Computed values

formula, space group, case, theory, remark, result
free-standing (110) slab of tetragonal (P42/nmc) Hf0.5Zr0.5O2 with 6 cation layers, -, "clean slab, Hf and Zr on alternating planes, indexed to a 3.6 × 3.6 × 5.2 Å bulk cell", r2SCAN+rVV10, not checked against measurements, parent-crystal ΔE vs. bulk monoclinic (P21/c) 94.9 meV per cation
fourth intermediate in the aqueous cleavage of the Si-N bond of Si(NH2)3-N(SiH3)2 (a cluster model of silicon nitride) by HF, -, "3 further explicit waters, etchant at 1 mol/L, associative path; at this point: adduct", ωB97M-V/SMD//B3LYP-D4, -, WBI(Si–N_leaving) 0.35; IAO partial charge of the central Si 1.75 e; intrinsic atomic orbital (IAO) charge of the departing nitrogen -1.08 e
"otherwise H-covered Si(001)-2×1, with one Sn atom just under the site", -, "reaction Cl* + H* → HCl(g) (recombinative desorption) at neighbouring atoms of two dimers in one row (Si-Cl and Si-H), 2.36 nm² cell", rev-vdW-DF2//r2SCAN+rVV10, r2SCAN+rVV10 missed its lab check on barriers; a lower path may exist, "activation energy 2.72 eV; ΔE‡_rev (adsorbed products) -0.08 eV; overall activation energy, largest rise from any state to a later one, with desorption included 3.08 eV"
an adlayer of SiF on Si-terminated CoSi2(111), -, 1.12 nm² cell, r2SCAN+rVV10//rev-vdW-DF2, not checked against measurements; at best metastable in rev-vdW-DF2; lies above a mixture of thinner and denser layers in rev-vdW-DF2, "Ē_f per adsorbate (θ = 12.6 nm⁻², zero of energy: HF(g), SiH4(g), H2(g)) -1.34 eV"
"(Zn, Hf)-codoped w-AlN with Zn on 16.7% and Hf on 16.7% of cation sites", -, "(0001) layer biaxially strained by +2%, one Al32Zn8Hf8N48 quasirandom cell, no configurational averaging", DFT (LDA), not checked against measurements, "static dielectric constant in the c-plane, strain-clamped 10.18; static dielectric tensor component ε_33 at fixed strain 15.00"
V3B2, P4/mbm, -, RPBE + Boltzmann transport, the same calculation in r2SCAN missed its lab check, phonon-limited electrical resistivity along a at 373 K 17.7 micro-ohm cm; phonon-limited electrical resistivity along c at 373 K 10.3 micro-ohm cm; orientationally averaged phonon-limited resistivity at 373 K 14.3 micro-ohm cm
an isolated pair of neutral I and Bi atoms, -, "lowest electronic state found, classical scattering by the repulsive part of the potential, by centre-of-mass energy", scalar-relativistic LDA, not checked against measurements, momentum-transport cross section for collisions at 100 eV 6.34 Å²; momentum-transport cross section for collisions at 300 eV 4.11 Å²; momentum-transport cross section for collisions at 1000 eV 2.38 Å²; momentum-transport cross section for collisions at 3000 eV 1.32 Å²
H_O in a stack of (010)-oriented m-HfO2 between (001)-oriented TiN electrodes with an O excess of 7.5 nm⁻², -, "distance to the outermost electrode plane 2.0 Å, interface 1, neighbours: 1 Hf, 1 Ti, sheet density 9.4×10¹³ cm⁻²", DFT-PBEsol, one site in one model; the defect moves or rebonds away from this site; includes a wider rearrangement of the stack; its own relaxation would lower it; not checked against measurements, "formation energy at the Fermi energy of the electrode, using H2 and O2 molecules as chemical potential references 1.32 eV"
"HfCp(NMe2)3 adsorbed on hydroxylated wurtzite ZnO(10-10), with 3.0 terminal OH, 3.0 bridging OH and 3.0 H2O per nm²", -, "coverage 0.75 per nm², intact", HSE06-D3//r2SCAN+rVV10, "not checked against measurements; at best metastable, as a reacted form is lower in r2SCAN+rVV10", "E_slab+ads − E_slab − E_ads,free -0.95 eV"
MoP, P-6m2, point defect Ru_{i}, DFT-r2SCAN, not checked against measurements, solution energy of Ru relative to bulk Ru 5.55 eV
first intermediate in the aqueous cleavage of the Si-O bond of Si(NH2)(OH)2-OSiH3 (a cluster model of silicon oxynitride) by HF, -, "3 further explicit waters, etchant at 1 mol/L, associative path; at this point: adduct", B3LYP-D4/C-PCM, -, interatomic distance r(Si-O) for the bond to the departing group 1.658 angstrom; new Si–F bond length 1.714 angstrom; angle θ between the newly formed bond and the bond to the leaving group (LG) 93 °
amorphous BN (sp²-bonded) containing one interstitial Cu atom, -, "q = -1, E_F = E_g/2 above the VBM, average of the lowest-energy sites of all cells", r2SCAN+rVV10 on r2SCAN geometries, not checked against measurements; the glass is a bond-switching model; the glass settled further in some cells, solution energy relative to bulk Cu 1.63 eV; solution energy relative to a free Cu atom -2.51 eV
"B–Sr pair (neutral atoms, isolated)", -, "lowest-lying state found, rV(r)/(Z_1Z_2) in atomic units", scalar-relativistic r2SCAN, not checked against measurements, screening function χ at an internuclear separation of 0.9 Å 0.0224; screening function χ at an internuclear separation of 1 Å 0.0158; screening function χ at an internuclear separation of 1.1 Å 0.0111; screening function χ at an internuclear separation of 1.2 Å 0.00790; screening function χ at an internuclear separation of 1.3 Å 0.00569; screening function χ at an internuclear separation of 1.4 Å 0.00414
WC, P-6m2, "freestanding NW (wire axis ∥ [2-1-10], D = 1.54 nm), 52 atoms/cell, cell formula W26C26", RPBE on rescaled r2SCAN geometries, "functionals differ widely on its moments; its moments gain little, and may vanish with more k-points", highest atom-resolved magnetic moment 0.08 Bohr magnetons; minimum local magnetic moment (negative if antiparallel to the largest) -0.06 Bohr magnetons; signed sum of atomic magnetic moments in the 52-atom cell 0.14 Bohr magnetons
"Sn in the Σ = 5 (210) symmetric tilt boundary of fcc Ir, tilt axis [001]", -, "solute in place of Ir, solute density per area 6.05 nm⁻²", PBEsol + Landauer transport, the same calculation in r2SCAN missed its lab check on pure metals' clean boundaries; may not be converged, "ΔRA relative to the clean boundary 0.45 fΩ m²; areal resistance 0.898 fΩ m²; ⟨R⟩, average electron reflection probability 65.0 %; Landauer G/A 0.7236 ×10¹⁵ S/m²"
gaseous SiClBr, -, name: bromochlorosilylene, CCSD(T)//ωB97X-D3(BJ), not checked against measurements, E(neutral) − E(anion) with both at the neutral equilibrium geometry 1.04 eV; EA_ad 1.32 eV; E(neutral) − E(anion) at the anion's equilibrium geometry 1.53 eV
adsorbed AlH3(N(CH3)3) on Mo(110), -, -, detailed balance with unit sticking on optB88-vdW//rev-vdW-DF2, "the same calculation in rev-vdW-DF2 missed its lab check on binding energies; some starts fell apart, so it may be short-lived", log10 of the rate constant for desorption in s⁻¹ at 200 °C -18.3; log10 of the rate constant for desorption in s⁻¹ at 300 °C -12.1; log10 of the rate constant for desorption in s⁻¹ at 400 °C -7.8
amorphous In-Ga-Zn oxide (In:Ga:Zn = 2:1:2), -, "O atom (bonded to 2 In, 1 Ga and 1 Zn; to 2 In and 1 Ga without the defect; 1.72 Å from the defect) at interstitial H (charge -1; as a hydroxyl; nearest metals Ga at 2.3 Å, In at 2.4 Å, In at 2.6 Å, Zn at 2.7 Å and In at 2.9 Å)", DFT-r2SCAN, "such values missed their lab check; a learned potential made the glass; metals trap two of the electrons, and in HSE06 such forms are almost never as stable as charge +1", C_Q(¹⁷O) -3.84 MHz; electric field gradient asymmetry parameter 0.83
hafnon (HfSiO4), -, "V_{Hf}–V_{O} pair, charge -3, spin 1/2, about Cs symmetry, nucleus: O with 1 Si at 1.63 Å and 2 Hf at 2.19 to 2.28 Å, 1.63 Å from the atom with the most spin", PBEsol on HSE06 geometries, -, isotropic ¹⁷O HFCC -74.7 MHz; ¹⁷O dipolar hyperfine coupling T (A∥ = a_iso + 2T) -14.4 MHz; atomic spin population (Voronoi partitioning) 0.095 electrons
the gas-phase ion-pair formation e⁻ + Sb2 → Sb⁺ + Sb⁻ + e⁻, -, parent molecule: diantimony, ωB97M-V//ωB97X-D3(BJ), not checked against measurements; an atom's spin-orbit lowering may be too small, thermochemical reaction threshold ΔE(0 K) 10.03 eV
unimolecular decomposition of ScOF(g) to ScO(g) and F(g), -, -, PBE0-D3(BJ)//ωB97X-D3(BJ), not checked against measurements, BDE at 0 K 5.90 eV
single N-for-Cu substitution in the uppermost atomic plane of Cu(111), -, N displaced from the lattice site after relaxation, rev-vdW-DF2, this method missed its lab check on pure metals, E_form(N_Cu) with respect to NH3(g) − 3/2 H2(g) and solid Cu 2.79 eV; energy of segregation from the corresponding site 4.1 Å deep to this site (negative if favorable) -0.66 eV
α-quartz SiO2, P3221, "interstitial Fe, net spin 3 μB at charge +1 and 4 μB at charge 0, in a metastable form at charge 0", DFT-HSE06, such values missed their lab check, "energy released on relaxing charge state +1 from the equilibrium geometry of charge state 0 to its own 2.78 eV; Huang–Rhys factor S for relaxation in charge state +1 from the geometry of charge state 0 71; ħω_eff, charge state q = +1, along the +1/0 configuration coordinate 36 meV; ħω_eff, charge state q = 0, along the +1/0 configuration coordinate 30 meV; luminescence band width at 0 K for capture of a hole by the defect with charge 0 0.69 eV"
"ZnO (wurtzite), Al content 8.33% of cation sites, compensating cation vacancies 4.17% of cation sites", -, "no applied stress, one SQS realization with cell contents Zn42Al4O48", DFT-HSE06, not checked against measurements, a-axis lattice constant 3.239 angstrom; c lattice parameter 5.178 angstrom
trifluoroacetylacetone (enol) adsorbed on bare RuAl(110), -, "coverage 1.00 × 10¹⁴ cm⁻², molecular state", vdW-DF2, -, length of the shortest adsorbate-to-surface C-Ru bond 2.20 angstrom
bare Ge(100) slab with p(2×2) dimer buckling, -, "surface Ge atom (bonded to 3 Ge, and to N of the adsorbate; 0.5 Å below the adsorbate-free surface's top heavy atom) beside intact adsorbed SiMe3(NMe2), surface concentration Γ = 0.78 nm⁻²", PBEsol ΔSCF on r2SCAN+rVV10 geometries, "its lab check passed, but had no case like this; a 3p hole stands in for the 3d one", germanium 3d5/2 ionisation energy referred to the adsorbate-free surface's vacuum level after calibration against a single measured line 34.14 eV; XPS chemical shift of Ge 3d5/2 from the substrate component 0.32 eV
gaseous SbEtCl2, -, name: dichloro(ethyl)antimony, CCSD(T)//ωB97X-D3(BJ), not checked against measurements, vertical IE 9.47 eV; ionization energy (adiabatic) 9.10 eV; EA_ad 1.55 eV; E(neutral) − E(anion) at the anion's equilibrium geometry 3.21 eV
Ta, Im-3m, -, DFT-r2SCAN, not checked against measurements, bulk Sharvin conductance per unit area in the [111] direction at 300 K 1.71 ×10¹⁵ S/m²
clean Ru(0001), -, "reaction HfCpCl3 → C5H4Cl3Hf* + H* (by C-H scission; HfCpCl3 = trichloro(cyclopentadienyl)hafnium) at a full inhibitor layer of aniline (bound by aniline → C6H6N* + ½ H2; 1.9 per nm²), surface cell area 1.57 nm²", r2SCAN+rVV10, -, reacting C-H distance at the transition state 1.37 angstrom; reacting H-Ru distance at the transition state 1.70 angstrom; reacting C-Ru distance at the transition state 2.16 angstrom
V_O near the interface of amorphous HfO2 deposited on monolayer WSe2, -, "a-HfO2 side, 2.0 Å from interface 2, site with 3 Hf nearest neighbors", HSE06+D3(BJ), one site in one model; the defect moves or rebonds away from this site, "spin-only total magnetic moment of the supercell, charge state 0 0.00 Bohr magnetons; d_min(Hf–Hf) across the vacancy, q = 0 3.42 angstrom"
"InMe3 adsorbed on fluorinated monoclinic HfO2(-111), with 18.3 F per nm²", -, "coverage 0.76 per nm², intact", rev-vdW-DF2//r2SCAN+rVV10, "not checked against measurements; partly dissociated, with a bond stretched by over 18%; the surface is metastable, as it has a lower form; at best metastable, as a reacted form is lower in r2SCAN+rVV10; a bond of the surface opens", "E_slab+ads − E_slab − E_ads,free -0.69 eV"
Rh, Fm-3m, "free-standing (111) nanofilm (thickness 2.2 nm), number of atomic layers: 10, T: 300 K, transport axis: [1-21]", RPBE on rescaled r2SCAN geometries, not checked against measurements; functionals differ widely on its moments, ballistic conductance per width G/W at -0.2 eV relative to the Fermi level 52.8 G₀/nm; ballistic conductance per width G/W at -0.1 eV relative to the Fermi level 52.3 G₀/nm; ballistic conductance per width G/W at +0.1 eV relative to the Fermi level 49.0 G₀/nm; ballistic conductance per width G/W at +0.2 eV relative to the Fermi level 50.5 G₀/nm